{"formula": "SnSbSe3", "sg": "#148", "xc": "HSE06+D3(BJ)", "optical transition energy (median) [eV]": 3.481}
{"formula": "Pd4Ag3Ga", "sg": "I4/mmm", "case": "(100) surface, 8.3 Å film", "xc": "HSE", "calculated band-gap energy [eV]": 0.0}
{"formula": "YBr3", "case": "sheet", "xc": "r²SCAN", "unit cell dimension a [Å]": 7.179, "z_max − z_min of the atomic positions [Å]": 3.199}
{"formula": "Sn5SSe4", "sg": "I4/mmm", "case": "(001) surface, 14.8 Å film", "xc": "GGA-PBEsol", "calculated band-gap energy [eV]": 0.0}
{"formula": "Li2RaGeSe4", "sg": "I-42m", "xc": "GGA-PBEsol", "heat of formation [eV/atom]": -1.1}
{"formula": "magnesium beryllium cadmium telluride MgBeCd2Te4", "sg": "#8", "case": "(010) facet, 4.4 Å slab", "xc": "HSE", "average distance from each atom to its closest neighbor [Å]": 2.557, "slab thickness between the outermost nuclei [Å]": 3.298, "closest atom–atom distance [Å]": 2.346}
{"formula": "Ag2HgGeSSe3(010) surface", "sg": "#8", "case": "12.4 Å slab", "xc": "HISS", "calculated band-gap energy [eV]": 1.9}
{"formula": "Zn5S4Se(100) surface", "sg": "#119", "case": "7.7 Å slab", "xc": "PBEsol+D3(BJ)", "remark": "doubtful: it includes the strain energy of another functional's geometry", "surface energy [J m⁻²]": 0.8}
{"formula": "HfZr7Pt2Cu2 intermetallic", "sg": "#8", "xc": "GAM", "calculated band-gap energy [eV]": 0.0}
{"formula": "Ir3Zn intermetallic", "sg": "#187", "case": "(11-20) facet, 5.4 Å slab", "xc": "MVS", "near-Fermi-level density of states (DOS, window half-width ≈ 0.2 eV) [states/eV per atom]": 0.896}
{"formula": "BaMg2Ag2Ga2 intermetallic", "sg": "#166", "case": "(10-11) facet, 7.8 Å slab", "xc": "r²SCAN+SOC", "remark": "doubtful: it includes the strain energy of another functional's geometry", "surface energy [J m⁻²]": 1.0}
{"formula": "SrRu2GeAs", "sg": "I4mm", "case": "Cu substituting for Ru, 1 in 10", "xc": "HISS", "near-Fermi-level density of states (DOS, window half-width ≈ 0.4 eV) [states/eV per atom]": 0.246}